DFT results

Crystal, Space group, System, Theory, AMSET input static dielectric constant ε0, Effective polar phonon energy [meV]
SnHgSrBa, P4/nmm, "temperature: 300, bands: hse06, carriers: holes, doping: 19", phonons at Γ and the response to a field (r²SCAN), 62.0, 11
Cu4Tl3KO4, Cm, "temperature: 300, bands: hse06, carriers: holes, doping: 19", phonons at Γ and the response to a field (r²SCAN+U), 12.3, 21
ZnHgSe2, I-42d, -, phonons at Γ and the response to a field (r²SCAN), 16.6, 16
ScSbTe3, C2/c, "temperature: 600, bands: hse06, carriers: holes, doping: 19", phonons at Γ and the response to a field (r²SCAN+rVV10), 25.1, 18
CuSbTe2, P3m1, "temperature: 300, bands: hse06, carriers: holes, doping: 19", phonons at Γ and the response to a field (r²SCAN), 264.0, 14
CdMgSb2, P2_12_12_1, "temperature: 900, bands: hse06, carriers: holes, doping: 19", phonons at Γ and the response to a field (r²SCAN), 22.7, 16
NaHg2InTe4, I-4, "temperature: 600, bands: hse06, carriers: holes, doping: 19", phonons at Γ and the response to a field (r²SCAN), 16.0, 11
Cu3CsO2, P-3m1, "temperature: 300, bands: hse06, carriers: holes, doping: 19", phonons at Γ and the response to a field (r²SCAN+U), 7.7, 11
GaInTe2, Cm, -, phonons at Γ and the response to a field (r²SCAN+rVV10), 11.5, 20
InPtZrLi, F-43m, "temperature: 600, bands: hse06, carriers: holes, doping: 19", phonons at Γ and the response to a field (r²SCAN), 24.9, 24
HgAg2SiTe4, Pc, "temperature: 600, bands: hse06, carriers: electrons, doping: 19", phonons at Γ and the response to a field (r²SCAN), 14.3, 10
Bi2Ba4Te, I-42d, "temperature: 900, bands: hse06, carriers: electrons, doping: 19", phonons at Γ and the response to a field (r²SCAN+rVV10), 18.7, 14
GaAuZn2Te4, I-42m, "temperature: 600, bands: hse06, carriers: holes, doping: 19", phonons at Γ and the response to a field (r²SCAN+rVV10), 13.0, 22
PtSbAs, P2_13, "temperature: 900, bands: hse06, carriers: holes, doping: 19", phonons at Γ and the response to a field (r²SCAN), 33.1, 21
SnPbGe2Te4, R3m, "temperature: 900, bands: hse06, carriers: electrons, doping: 19", phonons at Γ and the response to a field (r²SCAN+rVV10), 194.6, 17
Cu2SiTe3, Pnnm, "temperature: 900, bands: hse06, carriers: holes, doping: 19", phonons at Γ and the response to a field (r²SCAN), 13.2, 26